Calculated properties

PBEsol predicts that VSnS4 in Cmmm, No. 65 (at 3 gigapascals) has a net spin moment of 0.17 μ_B/atom. PBE+U predicts that NaLaCo2F8 in I422, No. 97 has a net spin moment of 0.50 μ_B/atom.